First-principles data

Q: What does GGA-PBEsol give for the band of the O-H stretch of OH bonded to two Hf (one mode per cell) at the reacting site after the step O-H* + HfCl4 → O-HfCl3* + HCl on hydroxylated (-111) surface of monoclinic HfO2 with 2.3 terminal OH/nm² and 2.3 bridging OH/nm² (1.3 nm² cell) (remark: not checked against measurements; the product may have lower forms; rough, from few k-points)?
A: The infrared intensity per cell, sum of the two in-plane polarizations is 210 km/mol.

Task: estimate the DFT-LDA result for the perovskite phase of SrHfO3 ((001) film at -2% biaxial strain, space group P21/m, pseudocubic axes a ≤ b) (remark: the same calculation in r2SCAN+rVV10 missed its lab check; r2SCAN+rVV10 missed a lab check of how strain shifts anatase's soft mode).
Answer: frequency of the soft mode polarized along a 141 cm^-1, b-axis soft-mode frequency 141 cm^-1, frequency of the soft mode polarized along c 172 cm^-1, relative weight of the soft mode in the phonon part of the permittivity (E ∥ a) 0.17, soft-mode fraction of the ionic dielectric constant along b 0.16 and relative contribution of the soft mode to the lattice dielectric constant along c 0.34

Q: What does ωB97M-V//ωB97X-D3(BJ) give for gaseous Fe(O2CH) (name: (formato)iron) (remark: the quartet is spin-contaminated, so the true gap may differ much; a ground state's spin is unsure)?
A: The relative electronic energy of the quartet state (sextet = 0) is 0.05 eV.

Task: estimate the transition-state theory on r2SCAN+rVV10 (no better than guessing on published processes) result for the initial uptake of HfCl4 after the inhibitor butanal (100 Pa; a full layer wherever it stays) on bare Ru(0001) versus amorphous HfO2 with 6.7 OH per nm² (precursor at 10 Pa) (remark: this method missed its lab check on sticking probabilities; first steps on ideal surfaces, not a film's selectivity; one patch of a glass that a learned potential made; this approach missed its lab check on selectivity; uptake on HfO2 is rough; uptake on Ru(0001) is rough).
Answer: log10 of the ratio of the uptake rate on Ru(0001) to that on HfO2 at 150 °C -2.6, log10 of the ratio of the uptake rate on Ru(0001) to that on HfO2 at 250 °C -3.0 and log10 of the ratio of the uptake rate on Ru(0001) to that on HfO2 at 350 °C -3.2